Calculated properties

Compound, Symmetry, Case, Functional, Remark, Result
LiF, Fm-3m, [100] tensile deformation with full transverse and shear relaxation, r²SCAN, -, "transverse strain (perpendicular to the load and to [010], at 1% tensile strain) -0.2 %; transverse strain (perpendicular to the load and to [010], at 2.5% tensile strain) -0.6 %; transverse strain (perpendicular to the load and to [010], at 5% tensile strain) -1.2 %; transverse strain (perpendicular to the load and to [010], at 7.5% tensile strain) -1.6 %"
RhSi, P213, "B20 structure, relaxed tension in the [111] direction", r²SCAN, -, "transverse strain (perpendicular to the load and to [2-1-1], at 1% tensile strain) -0.3 %; transverse strain (perpendicular to the load and to [2-1-1], at 2.5% tensile strain) -0.8 %; transverse strain (perpendicular to the load and to [2-1-1], at 5% tensile strain) -1.5 %; transverse strain (perpendicular to the load and to [2-1-1], at 7.5% tensile strain) -2.2 %; transverse strain (perpendicular to the load and to [2-1-1], at 10% tensile strain) -2.9 %; transverse strain (perpendicular to the load and to [2-1-1], at 12.5% tensile strain) -3.4 %"
ScN, Fm-3m, [110] tensile deformation with full transverse and shear relaxation, r²SCAN, -, "transverse strain (along [001], at 1% tensile strain) -0.2 %; transverse strain (along [001], at 2.5% tensile strain) -0.6 %; transverse strain (along [001], at 5% tensile strain) -1.2 %"
TiAl, P4/mmm, "L10 structure, in compression along [001], other stresses relaxed", r²SCAN, past the first instability in r2SCAN, "transverse strain (perpendicular to the load and to [100], at 12% compressive strain) 5.1 %; transverse strain (perpendicular to the load and to [100], at 14% compressive strain) 6.3 %"
Mo, Im-3m, "ordered alloy with Cd substituting for 1 of 16 Mo atoms, neutral Mo15Cd supercell, space group Pm-3m, uniaxial tension along [100], transverse stresses relaxed", r²SCAN, -, "transverse strain (perpendicular to the load and to [010], at 1% tensile strain) -0.3 %; transverse strain (perpendicular to the load and to [010], at 2.5% tensile strain) -0.7 %; transverse strain (perpendicular to the load and to [010], at 5% tensile strain) -1.4 %; transverse strain (perpendicular to the load and to [010], at 7.5% tensile strain) -2.1 %; transverse strain (perpendicular to the load and to [010], at 10% tensile strain) -2.9 %; transverse strain (perpendicular to the load and to [010], at 11.2% tensile strain) -3.3 %"
NiSi2, Fm-3m, "CaF2 prototype, tensile axis ∥ [100], all other σij = 0", r²SCAN, -, "transverse strain (perpendicular to the load and to [010], at 15% tensile strain) -4.7 %; transverse strain (perpendicular to the load and to [010], at 17.5% tensile strain) -5.3 %; transverse strain (perpendicular to the load and to [010], at 20% tensile strain) -5.9 %; transverse strain (perpendicular to the load and to [010], at 22.5% tensile strain) -6.4 %; transverse strain (perpendicular to the load and to [010], at 25% tensile strain) -6.9 %; transverse strain (perpendicular to the load and to [010], at 27.5% tensile strain) -7.4 %"
Ru, P63/mmc, "ordered alloy with Pb substituting for 1 of 16 Ru atoms, Ru15Pb (P-6m2), uncharged cell, stretched in the [0001] direction with all other strains free to relax", r²SCAN, "run without spin, though a magnetic state lies lower at the highest stress", "transverse strain (along [2-1-10], at 1% tensile strain) -0.3 %; transverse strain (along [2-1-10], at 2.5% tensile strain) -0.6 %; transverse strain (along [2-1-10], at 5% tensile strain) -1.1 %; transverse strain (along [2-1-10], at 7.5% tensile strain) -1.5 %; transverse strain (along [2-1-10], at 8.8% tensile strain) -1.8 %; transverse strain (along [2-1-10], at 10% tensile strain) -2.0 %"
Rh2Si, Pnma, "Co2Si-type, b < a < c, uniaxial tension along [010], all other stress components relaxed", r²SCAN, -, "transverse strain (along [100], at 1% tensile strain) -0.5 %; transverse strain (along [100], at 2.5% tensile strain) -1.2 %; transverse strain (along [100], at 5% tensile strain) -2.2 %; transverse strain (along [100], at 7.5% tensile strain) -3.0 %; transverse strain (along [100], at 10% tensile strain) -3.5 %"